- scandium nitride (ScN) (P6₃/mmc), (0001) biaxial strain, ε = -0.75%: PBE0 calculated E_gap 2.11 eV; vs measured: unstrained ScN (Fm-3m): band gap = 0.9 eV
- ordered GaP₀.₇₅As₀.₂₅ (Amm2), at 1.5 GPa: GW (G₀W₀@PBEsol) calculated E_gap 1.88 eV; vs measured: GaP0.75As0.25 (alloy, F-43m): band gap = 2.12 eV (300 K, indirect, single-crystal epitaxial film, optical measurement)